First-principles data

Heusler ZrNi2Sn was studied in optB86b-vdW, where its electronic density of states near the Fermi level (within about 0.2 eV) equals 0.583 states/eV per atom and its avg. Fermi velocity v_F equals 3.694 10⁵ m/s.

Ta3In intermetallic in P4/mmm, #123 (uniaxial [001] strain of +1.6%) was studied in rMS-RPBEl, where its electronic density of states near the Fermi level (within about 0.2 eV) equals 0.531 states/eV per atom, its avg. Fermi velocity v_F equals 3.877 10⁵ m/s, its ΔE vs. the undeformed cell equals 1.842 meV per atom and its uniaxial stress σ (positive in tension) equals 2.116 GPa.